First-principles data

- L21 Ni₂VAl: r2SCAN meta-GGA density ρ 6.83 g/cm³, E_compound − E_competing phases 40 meV/atom, cohesive energy (E_coh) 4.79 eV atom⁻¹, total DOS at the Fermi energy 0.76 per eV per atom
- ThIrGe₃ (thorium iridium germanide) in I4mm, (100) surface: r²SCAN+rVV10 workfunction 4.09 eV
- Mo₂OsB₂ (molybdenum osmium boride) in P4/mbm: r2SCAN meta-GGA cell volume per atom 11.1 Å^3/atom
- Si: the Si(001) surface with 1 P and 2 H added, and 2 Si removed, structure 4670b8: our DFT code (PBEsol) energy relative to the initial configuration -0.30 eV
- Sn in Al32Ga16N48 at −1% strain: VASP (PBEsol, Makov-Payne) energy depth of the (+/−) defect level 0.0641 eV, effective Hubbard U of the defect -0.0329 eV, Franck-Condon ionization energy 1.35 eV
- hexagonal Ti₆Sn₅: DFT-LDA density ρ 7.31 g/cm³, total DOS at the Fermi energy 0.99 per eV per atom
- BaCaTi2O6 in R3m: r2SCAN meta-GGA density ρ 4.97 g/cm³, E_compound − E_competing phases 50 meV/atom, cohesive energy (E_coh) 6.42 eV atom⁻¹
- layer of ZnTe on −2.5%-strained Ga₃InSb₄, starting with the cation plane: HSE06 with PBE spin-orbit shift and PBE potential alignment (remark: positive if it keeps its carrier in the second material) VBO 1.14 eV, conduction-band discontinuity ΔE_C 0.626 eV
- K2NiF4-type Ba₂ZrO₄: r²SCAN+rVV10 heat of formation -3.45 eV atom⁻¹
- DyNiC₂ (dysprosium nickel carbide) in Amm2: r2SCAN meta-GGA density ρ 8.47 g/cm³, E_compound − E_competing phases -77 meV/atom, total DOS at the Fermi energy 0.27 per eV per atom
- NaCl-type PaAs: r2SCAN meta-GGA cell volume per atom 24.2 Å^3/atom
- K₄Mo₃O₁₀(OH)₂ in P1: r2SCAN meta-GGA energy gain on self-trapping of an excess electron 1.82 eV, separation between the self-trapped electron level and the bottom of the conduction band 3.56 eV, E_CBM − E_level for an electron self-trapped on molybdenum 3.56 eV